Computed values

| Compound | Space group | Case | Method | Remark | Result |
|---|---|---|---|---|---|
| reconstructed fluorinated wurtzite ZnO(10-10) surface bearing F, after adsorption of 4.5 HF molecules per nm² | - | 1.34 nm² slab cell | HSE06//r2SCAN+rVV10 | a rebuilt layer, which a real surface needn't reach | change in vacuum level on surface modification, aligned to the potential in the slab interior -0.44 eV |
| bare W(110) surface | - | C atom (bonded to 3 H and C; C-C 1.52 Å) of intact adsorbed AlEt3, adsorbate coverage of 0.88 per nm² | r2SCAN ΔSCF on r2SCAN+rVV10 geometries | its lab check passed, but had no case like this; at best metastable, as a reacted form is lower | binding energy of the C 1s photoemission line (zero at the Fermi level, calibrated using one measured line) 284.64 eV |
| (Mg, Ti) co-doped layered hexagonal GaN with 8.33% Mg and 8.33% Ti on the cation sites, layers held flat | - | Ga40Mg4Ti4N48 SQS supercell, one configuration, coherent with wurtzite (0001) at 0% biaxial strain | r2SCAN+rVV10 | - | effective coordination number of nitrogen 3.2; average bond length lav of N 1.866 Å |
| vacancy of B beside O on N's site in free-standing monolayer h-BN | - | - | rev-vdW-DF2 | such values missed their lab check | transition level ε(0/−1) measured from the VBM 1.85 eV; (0/-1) transition level referenced to vacuum -4.12 eV |
| bare Cu2O(111) | - | C atom (bonded to O and Mo, and to O and 2 Cu of the surface) of intact adsorbed Mo(CO)6, coverage 0.81 per nm² | r2SCAN+rVV10 | another termination may be more stable; the surface is metastable, as it has a lower form; partly dissociated, with a bond stretched by over 18%; includes a rearrangement of the slab; a bond of the surface opens | carbon–oxygen bond length 1.27 Å; carbon–molybdenum bond length 2.43 Å; C(adsorbate)-O(surface) bond distance 1.32 Å; minimum adsorbate–substrate bond length d(C–Cu) 2.00 Å; longest C–Cu bond length to the surface 2.34 Å; vertical distance above the highest heavy atom of the adsorbate-free surface 0.3 Å |
| bare Ir(111) surface | - | C atom (in C2H5N; bonded to 2 H and N, and to Ir of the surface) of the adsorbed product of the step NMe2* → MeN=CH2* + H* (earlier: NMe2 is adsorbed alone), adsorbate coverage of 0.98 per nm² | r2SCAN ΔSCF on r2SCAN+rVV10 geometries | not checked against measurements; the product may have lower forms | core-level C 1s binding-energy shift (relative to C bonded to 3 H and N in gaseous HNMe2, after adding the adsorbate-free surface's work function) -1.85 eV; initial-state part of the C 1s shift (relative to C bonded to 3 H and N in gaseous HNMe2, after adding the adsorbate-free surface's work function) 1.81 eV; final-state (screening) part of the C 1s shift (relative to C bonded to 3 H and N in gaseous HNMe2, after adding the adsorbate-free surface's work function) -3.66 eV |
| a-In–Ga–Zn–O with cation ratio In:Ga:Zn = 2:3:1 | - | O atom (bonded to 1 In, 1 Ga and 1 Zn; 3.49 Å from the defect) at an O vacancy holding two H (charge 0; as two H on metals; the missing O was bonded to 1 In and 2 Ga; nearest metals Ga at 2.0 Å, In at 2.1 Å, Ga at 2.5 Å, In at 3.0 Å and Ga at 3.4 Å) | HSE06 on r2SCAN geometries | such values missed their lab check; a learned potential made the glass | NQCC C_Q for ¹⁷O 4.52 MHz |
| tetragonal lead titanate | - | Er at the Ti position (Er_Ti), under the most favourable growth conditions for the dopant, Δμ_Er = -8.08 eV and Δμ_Ti = -8.05 eV relative to the elemental phases | r2SCAN with HSE06 band edges | the guest's 4f shell is frozen; not checked against measurements | ΔEf(q = -1) with the Fermi energy at the VBM 1.94 eV; defect formation energy E^f for a mid-gap Fermi level 0.41 eV |
| gas-phase dissociation NbCl5(OMe2) → NbCl4(OMe2) + Cl | - | - | ωB97M-V//ωB97X-D3(BJ) | not checked against measurements | D_0 2.69 eV |
| H interstitial near the SiO2/4H-SiC(11-20) interface | - | 4.3 Å into the amorphous SiO2 from interface 1, bonded to 1 O at charge +1, bonded to 1 Si at charge -1, Fermi level at the VBM of 4H-SiC, against H2 molecules | HISS | one site in one model; not checked against measurements | ΔEf, charge state -1 4.26 eV |
| amorphous In-Ga oxide (In:Ga = 3:1) | - | O atom (bonded to 2 In and 2 Ga; 3.92 Å from the defect) at an O vacancy holding two H (charge +2; as one H on metal and a hydroxyl; the missing O was bonded to 3 In and 1 Ga; nearest metals Ga at 2.0 Å, In at 2.1 Å, In at 2.2 Å, In at 2.4 Å and In at 3.6 Å) | HSE06 on r2SCAN geometries | such values missed their lab check; a learned potential made the glass | NQCC C_Q for ¹⁷O 1.01 MHz |
| gaseous SF5Cl | - | name: chloropentafluorosulfur | binary-encounter-Bethe (BEB) theory on G0W0 levels//ωB97X-D3(BJ) | not checked against measurements | total electron-impact ionization cross section Q_ion(15 eV) 0.284 Å²; total electron-impact ionization cross section Q_ion(20 eV) 1.68 Å²; total electron-impact ionization cross section Q_ion(30 eV) 5.05 Å²; total electron-impact ionization cross section Q_ion(50 eV) 8.85 Å²; total electron-impact ionization cross section Q_ion(70 eV) 10.4 Å²; total electron-impact ionization cross section Q_ion(100 eV) 11.1 Å² |
| the transition state of the gas-phase ligand exchange VCl4 + SiH3N(CH3)2 → V(N(CH3)2)Cl3 + SiH3Cl | - | doublet path | ωB97X-D3(BJ) | - | Si···Cl separation in the nascent bond 2.30 Å; Mayer bond index for the forming Si-Cl bond 0.65 |
| ordered Hf0.5Zr0.5O2 | Pc | Ga–vacancy complex (Ga_Hf–Vac_O), polar orthorhombic phase, Hf and Zr in alternate (001) planes, charge -2, spin 1/2, on the O site with 2 Hf and 1 Zr at a mean 2.11 Å, about C1 symmetry, nucleus: O with 1 Hf at 2.02 Å, 1 Ga at 2.04 Å and 1 Zr at 2.15 Å, 4.19 Å from the atom with the most spin | HSE06 | - | ¹⁷O isotropic hyperfine coupling constant -17.0 MHz; anisotropic ¹⁷O hyperfine coupling constant b (A∥ = a + 2b) -1.89 MHz; electric quadrupole interaction constant eQV_zz/h of O-17 -2.32 MHz; η 0.86; spin density integrated over the atom's Voronoi cell 0.017 electrons; s-orbital spin population in the atom's PAW sphere 0.002 electrons |
| gas-phase protolytic ligand exchange between NbBr5 and (CH3)3CNH2 forming Nb((CH3)3CNH)Br4 and HBr | - | - | r2SCAN-D4//ωB97X-D3(BJ) | the same calculation in ωB97M-V missed its lab check on transition metals' reaction enthalpies | H(products) − H(reactants) at 298 K 14.9 kJ/mol |
| A-lanthanum oxide | - | Ge–N complex (Ge_La–N_O), charge +1, spin 1/2, on the O site with 4 La at a mean 2.39 Å, about C1 symmetry, nucleus: Ge with 3 O at 1.78 to 1.82 Å and 1 N at 1.83 Å, part of the defect, 1.83 Å from the atom with the most spin | HSE06 | this charge is never the stable one | germanium-73 quadrupole coupling constant (QCC) -41.9 MHz; η 0.68; spin density integrated over the atom's Voronoi cell 0.002 electrons; s-orbital spin population in the atom's PAW sphere -0.007 electrons; site-projected net spin of p character (PAW sphere) -0.009 electrons; d-orbital spin population in the atom's PAW sphere 0.009 electrons |